Simulation summary

Formula  Theory  Remark  Standard deviation over sites of the reaction energy per H of filling the vacancy from H2 gas (charge 0 when empty and +1 when filled, Fermi level at the conduction band minimum) [eV]  Standard deviation over sites of the reaction energy per H of filling the vacancy from H2 gas (charge +2 when empty and +1 when filled, Fermi level at the conduction band minimum) [eV]
single H substituting for one O in amorphous Sn–Zn oxide of composition Sn:Zn = 1:2  HSE06 (relaxed in HSE06)  a learned potential made the glass; not checked against measurements  0.27  0.43